DFT results

According to PBEsol on r2SCAN+rVV10 geometries, 180° domain wall on (010) in ferroelectric orthorhombic Pca2_1 HfO2 with H substituted for O at the wall (tetragonal mode preserved across the wall, polar layers in registry, charge state +1, defect at (0.25, 0.25, 0.25) in the nonpolar parent cell, 4-fold coordinated O site, one defect per 53 Å² of wall, wall motion with O remaining inside its cation tetrahedron) (remark: not checked against measurements) has a total barrier to moving the same area of domain wall with no defect present of 0.234 eV.
According to LDA on r2SCAN+rVV10 geometries, Sr in place of Al at the 180° domain wall on (10-10) in wurtzite AlN (the zigzag inversion boundary IDB*, charge -1, one defect per 93 Å² of wall, wall moving held flat) (remark: not checked against measurements) has a total barrier to moving the same area of domain wall with no defect present of 2.976 eV.